Simulation summary

| Formula | Space group | System | Theory | Remark | Result |
|---|---|---|---|---|---|
| Zr2NCl | P-6m2 | +2.4% biaxial strain in the (0001) plane, other dimensions held | DFT (LDA) | - | D(E) averaged from about 0.2 eV below to about 0.2 eV above E_F 0.442 states/eV per atom; Fermi-surface average of v_F 3.550 10⁵ m/s |
| ordered Hg0.25Zn0.75Se | P3m1 | - | PET-OMAD-S (machine-learned potential) | without LO-TO splitting | top zone-centre optical mode 231 cm⁻¹ |